First-principles data

cubic nickel monoaluminide (Pm-3m), under uniaxial strain perpendicular to (100), in-plane lattice parameters fixed by GGA-PBEsol (remark: past the first instability in r2SCAN) → σ_true (tension, ε = 21%) 24.8 GPa, σ_true (tension, ε = 24%) 26.5 GPa, σ_true (tension, ε = 27%) 27.9 GPa, σ_true (tension, ε = 30%) 29.2 GPa, σ_true (tension, ε = 33%) 30.2 GPa, σ_true (tension, ε = 36%) 31.0 GPa
GaAs (F-43m), ordered alloy with C on 1 of 8 Ga sites, neutral Ga7CAs8 cell of symmetry F-43m, in tension along [111], other stresses relaxed by r2SCAN meta-GGA (remark: run without spin, though a magnetic state lies lower at the highest stress) → σ_true (tension, ε = 1%) 1.22 GPa, σ_true (tension, ε = 2.5%) 2.93 GPa, σ_true (tension, ε = 5%) 5.24 GPa, σ_true (tension, ε = 6.2%) 5.96 GPa, σ_true (tension, ε = 7.5%) 6.55 GPa, σ_true (tension, ε = 10%) 7.69 GPa
aluminum nitride (P6₃mc), ordered In-for-Al substitution (1 per 8 Al sites), wurtzite phase, neutral Al₇InN₈ cell with P3m1 symmetry, under uniaxial tensile stress in the [0001] direction by GGA-PBEsol → σ_true (tension, ε = 13.9%) 35.7 GPa, σ_true (tension, ε = 14.3%) 35.6 GPa, σ_true (tension, ε = 14.7%) 35.5 GPa
W (Im-3m), under a constant hydrostatic pressure of 4 GPa, in tension along [100], other stresses relaxed, stress and strain counted from the hydrostatic state by GGA-PBEsol → σ_true (tension, ε = 1%) 4.38 GPa, σ_true (tension, ε = 2.5%) 10.4 GPa, σ_true (tension, ε = 5%) 18.9 GPa, σ_true (tension, ε = 7.5%) 25.4 GPa, σ_true (tension, ε = 10%) 29.3 GPa, σ_true (tension, ε = 12.5%) 30.7 GPa
CoSi2 (Fm-3m), fluorite-type structure, under a constant hydrostatic pressure of 8 GPa, in tension along [111], other stresses relaxed, stress and strain counted from the hydrostatic state by r2SCAN meta-GGA (remark: the structure may change to another form before the highest stress) → σ_true (tension, ε = 10%) 15.6 GPa, σ_true (tension, ε = 12.5%) 19.7 GPa, σ_true (tension, ε = 15%) 24.9 GPa, σ_true (tension, ε = 17.5%) 29.5 GPa, σ_true (tension, ε = 20%) 33.5 GPa, σ_true (tension, ε = 22.5%) 36.8 GPa
cubic carbon (Fd-3m), relaxed [100] tensile loading at a fixed hydrostatic pressure of 4 GPa, with the pressurized crystal as the stress and strain reference by r2SCAN meta-GGA → σ_true (tension, ε = 30%) 212.5 GPa
Si (Fd-3m), under a constant hydrostatic tension of 2 GPa, in tension along [100], other stresses relaxed, stress and strain counted from the hydrostatic state by r2SCAN meta-GGA → σ_true (tension, ε = 1%) 1.34 GPa, σ_true (tension, ε = 2.5%) 3.40 GPa, σ_true (tension, ε = 5%) 6.89 GPa, σ_true (tension, ε = 7.5%) 10.4 GPa, σ_true (tension, ε = 10%) 13.8 GPa, σ_true (tension, ε = 12.5%) 17.2 GPa
Mo (Im-3m), in tension along [110], other stresses relaxed by GGA-PBEsol → σ_true (tension, ε = 15%) 33.4 GPa, σ_true (tension, ε = 17.5%) 37.0 GPa, σ_true (tension, ε = 20%) 39.7 GPa
cubic tantalum metal (Im-3m), [110] tensile deformation with full transverse and shear relaxation by r2SCAN meta-GGA (remark: past the first instability in r2SCAN) → σ_true (tension, ε = 40%) 34.7 GPa
germanium (Fd-3m), ordered Ti-for-Ge substitution (1 per 16 Ge sites), electrically neutral F-43m cell of Ge₁₅Ti, tensile test along [111], fully relaxed apart from the imposed strain by GGA-PBEsol → σ_true (tension, ε = 1%) 0.95 GPa, σ_true (tension, ε = 2.5%) 2.42 GPa, σ_true (tension, ε = 5%) 4.75 GPa, σ_true (tension, ε = 7.5%) 6.87 GPa, σ_true (tension, ε = 10%) 8.60 GPa, σ_true (tension, ε = 12.5%) 9.85 GPa
MoS2 (P63/mmc), 2H polytype, in tension along [2-1-10], other stresses relaxed by r²SCAN+rVV10 (remark: the structure may change to another form before the highest stress) → σ_true (tension, ε = 15.3%) 17.3 GPa, σ_true (tension, ε = 15.6%) 17.4 GPa, σ_true (tension, ε = 15.9%) 17.5 GPa, σ_true (tension, ε = 16.2%) 17.6 GPa, σ_true (tension, ε = 16.9%) 17.7 GPa, σ_true (tension, ε = 17.5%) 17.6 GPa
hexagonal tantalum mononitride (P-6m2), structure type WC, uniaxial strain ⊥ (11-20), laterally clamped by GGA-PBEsol → σ_true (tension, ε = 1.2%) 7.72 GPa, σ_true (tension, ε = 3%) 18.2 GPa, σ_true (tension, ε = 6%) 33.3 GPa, σ_true (tension, ε = 9%) 45.1 GPa, σ_true (tension, ε = 12%) 54.4 GPa, σ_true (tension, ε = 15%) 61.3 GPa